Simulation summary

At the DFT-r2SCAN level, scandium tin boride (Sc2SnB2) (Cmmm) (ISPIN = 1) shows a formation energy per atom of -0.64 eV/atom.
At the DFT-r2SCAN level, Cs2NaBi (Cmcm) shows a formation energy per atom of -0.51 eV/atom.
At the r2SCAN+rVV10 level, Cr2MnAs2 (P4/nmm) shows a formation energy per atom of -0.28 eV/atom.
At the DFT-r2SCAN level, VCo3Be2 (P-3m1) shows a formation energy per atom of -0.22 eV/atom.
At the DFT-r2SCAN level, aluminum oxide (Al3O4) (C2/c) shows a formation energy per atom of -3.01 eV/atom.
According to r2SCAN+rVV10, platinum tin iridium sulfide (PtSnIrS5) (P-1) has a formation energy per atom of -0.44 eV/atom.
According to r2SCAN+rVV10, zinc nickel sulfide (ZnNi3S4) (R-3m) has a formation energy per atom of -0.53 eV/atom.
According to DFT-r2SCAN, zinc aluminum nitride (ZnAlN) (R3m) (ISPIN = 1) has a formation energy per atom of -0.88 eV/atom.
At the DFT-r2SCAN level, Mo2AlGe3 (P1) shows a formation energy per atom of -0.19 eV/atom.
According to DFT-r2SCAN, the Mg-Ni-Al compound MgNiAl5 (P2/m) has a formation energy per atom of -0.23 eV/atom.
At the r2SCAN+rVV10 level, Sc3InSe6 (Fdd2) shows a formation energy per atom of -1.61 eV/atom.
According to DFT-r2SCAN, MoAl (P4/nmm) (no spin) has a formation energy per atom of -0.25 eV/atom.
At the DFT-r2SCAN level, manganese antimonide (Mn3Sb2) (P-4m2) shows a formation energy per atom of -0.12 eV/atom.
According to DFT-r2SCAN, gold scandium oxide (AuScO) (P-1) has a formation energy per atom of -2.34 eV/atom.
According to DFT-r2SCAN, Re2FeB (P63/mmc) has a formation energy per atom of 0.15 eV/atom.
At the DFT-r2SCAN level, ruthenium germanide (Ru3Ge) (P21) shows a formation energy per atom of -0.08 eV/atom.
At the DFT-r2SCAN level, the Mo-Mn-Co compound MoMnCo2 (P42/mmc) shows a formation energy per atom of 0.12 eV/atom.
According to DFT-r2SCAN, tantalum platinum carbide (Ta3Pt4C) (Cmcm) has a formation energy per atom of -0.71 eV/atom.
At the DFT-r2SCAN level, the Pd-Cu compound Pd6Cu7 (P63/mmc) shows a formation energy per atom of -0.09 eV/atom.
According to DFT-r2SCAN, niobium nitride (Nb3N4) (Pnnm) has a formation energy per atom of -1.15 eV/atom.
According to DFT-r2SCAN, calcium gallium tin nitride (Ca2GaSnN3) (P-1) has a formation energy per atom of -0.72 eV/atom.
At the r2SCAN+U level, lanthanum vanadium oxide (LaV3O6) (Cmcm) shows a formation energy per atom of -2.83 eV/atom.
At the DFT-r2SCAN level, GaGe2Bi (R3m) shows a formation energy per atom of 0.08 eV/atom.
According to DFT-r2SCAN, ScHfFe6 (P-6m2) has a formation energy per atom of -0.12 eV/atom.